Calculations on the band of the twist of CH2 bonded to two C (mixed with the wag of CH2 bonded to two C; the higher in wavenumber of 2 such; one mode per cell) at the reacting site after the step Ru(chd)(CO)3 → Ru(chd)(CO)2* + CO (chd = 1,3-cyclohexadiene) on hydroxylated α-cristobalite SiO<sub>2</sub>(101) (single silanols, 4.9 OH/nm²) (simulation cell of 1.6 nm²) with DFT (PBEsol) (remark: such values missed their lab check in r2SCAN+rVV10; the product may have lower forms) yield a harmonic wavenumber of 1207 cm-1.